{"formula": "Mn₈Nb₃Hf", "sg": "Cm", "xc": "r²SCAN", "states at Fermi level with spin-orbit coupling [per eV per atom]": 0.76, "cohesive energy with spin-orbit coupling [eV/atom]": 4.33}
{"formula": "Au₄Ni₂La₃", "sg": "C2/m", "xc": "r²SCAN", "states at Fermi level with spin-orbit coupling [per eV per atom]": 0.71}
{"formula": "PuU₃Tl₃Te₈", "sg": "R3̄m", "xc": "r2SCAN+rVV10", "states at Fermi level with spin-orbit coupling [per eV per atom]": 0.26}
{"formula": "SnCuY₂", "sg": "P2₁/m", "xc": "r²SCAN", "states at Fermi level with spin-orbit coupling [per eV per atom]": 0.46}
{"formula": "Bi₂Pd₇MnAs₂", "sg": "I4/mmm", "xc": "r²SCAN", "states at Fermi level with spin-orbit coupling [per eV per atom]": 0.41}
{"formula": "Pd₄Te₃Se₂", "sg": "C2/m", "xc": "r²SCAN", "states at Fermi level with spin-orbit coupling [per eV per atom]": 0.43}
{"formula": "AuNi₂Y₂", "sg": "P4/mbm", "xc": "r²SCAN", "states at Fermi level with spin-orbit coupling [per eV per atom]": 0.69}
{"formula": "PdTlTe", "sg": "C2/m", "xc": "r2SCAN+rVV10", "states at Fermi level with spin-orbit coupling [per eV per atom]": 0.31}
{"formula": "LaHfGa", "sg": "P4/nmm", "xc": "r²SCAN", "states at Fermi level with spin-orbit coupling [per eV per atom]": 0.82}
{"formula": "Al₂ZnIrBa", "sg": "P4/mmm", "xc": "r²SCAN", "states at Fermi level with spin-orbit coupling [per eV per atom]": 0.42}
{"formula": "Y₄C₂TeS", "sg": "P6̄m2", "xc": "r²SCAN", "states at Fermi level with spin-orbit coupling [per eV per atom]": 0.12}
{"formula": "PdRhSb", "sg": "P4/nmm", "xc": "r²SCAN", "states at Fermi level with spin-orbit coupling [per eV per atom]": 0.17}
{"formula": "CuNi₂Hf₂", "sg": "P4/mbm", "xc": "r²SCAN", "states at Fermi level with spin-orbit coupling [per eV per atom]": 0.59, "cohesive energy with spin-orbit coupling [eV/atom]": 5.38}
{"formula": "AuAgTi₂", "sg": "Pmma", "xc": "r²SCAN", "states at Fermi level with spin-orbit coupling [per eV per atom]": 0.49}
{"formula": "SnGa₄Zn₂", "sg": "C2/m", "xc": "r²SCAN", "states at Fermi level with spin-orbit coupling [per eV per atom]": 0.30}
{"formula": "Ti₃HfAs₂P₂", "sg": "P3m1", "xc": "r²SCAN", "states at Fermi level with spin-orbit coupling [per eV per atom]": 0.35}
{"formula": "PdFeAcH₆", "sg": "P6̄m2", "xc": "r²SCAN", "states at Fermi level with spin-orbit coupling [per eV per atom]": 0.37}
{"formula": "TaNb12Au3", "sg": "Pmmm", "xc": "r²SCAN", "states at Fermi level with spin-orbit coupling [per eV per atom]": 1.06}
{"formula": "Pd₂PTe₂", "sg": "P6₃/mmc", "xc": "r2SCAN+rVV10", "states at Fermi level with spin-orbit coupling [per eV per atom]": 0.53}
{"formula": "PuCuSrO₅", "sg": "C2/c", "xc": "r²SCAN", "states at Fermi level with spin-orbit coupling [per eV per atom]": 0.08}
{"formula": "Zn₂TaTi₂", "sg": "I4/mmm", "xc": "r²SCAN", "states at Fermi level with spin-orbit coupling [per eV per atom]": 0.77, "cohesive energy with spin-orbit coupling [eV/atom]": 4.06}
{"formula": "Zn₂Au₄La₃", "sg": "Amm2", "xc": "r²SCAN", "states at Fermi level with spin-orbit coupling [per eV per atom]": 0.63}
{"formula": "Pd₄La₂SbAs₃", "sg": "P4̄m2", "xc": "r²SCAN", "states at Fermi level with spin-orbit coupling [per eV per atom]": 0.45}
{"formula": "Ga₄IrRhLa₂", "sg": "Amm2", "xc": "r²SCAN", "states at Fermi level with spin-orbit coupling [per eV per atom]": 0.60}
{"formula": "Pt₂Mg₄Y", "sg": "P4₂/mnm", "xc": "r²SCAN", "states at Fermi level with spin-orbit coupling [per eV per atom]": 0.48, "cohesive energy with spin-orbit coupling [eV/atom]": 3.73}
{"formula": "Pu₃PaLi₄S₈", "sg": "R3̄m", "xc": "r²SCAN", "states at Fermi level with spin-orbit coupling [per eV per atom]": 0.62}
{"formula": "TiTaMn2Rh2Al2", "sg": "P-4m2", "xc": "r²SCAN", "states at Fermi level with spin-orbit coupling [per eV per atom]": 0.05, "cohesive energy with spin-orbit coupling [eV/atom]": 5.13}
{"formula": "Zn₅AuCa₂", "sg": "Cmcm", "xc": "r²SCAN", "states at Fermi level with spin-orbit coupling [per eV per atom]": 0.42}
{"formula": "Pt₂Sr₃Sb₃", "sg": "Cmcm", "xc": "r2SCAN+rVV10", "states at Fermi level with spin-orbit coupling [per eV per atom]": 0.29}
{"formula": "Au₄Ag₄Mg", "sg": "I4/mmm", "xc": "r²SCAN", "states at Fermi level with spin-orbit coupling [per eV per atom]": 0.29}
{"formula": "Pt3Pb2Se2", "sg": "Cmcm", "xc": "r²SCAN", "states at Fermi level with spin-orbit coupling [per eV per atom]": 0.20}
{"formula": "HfMg₁₄Y", "sg": "Amm2", "xc": "r²SCAN", "states at Fermi level with spin-orbit coupling [per eV per atom]": 0.53, "cohesive energy with spin-orbit coupling [eV/atom]": 2.08}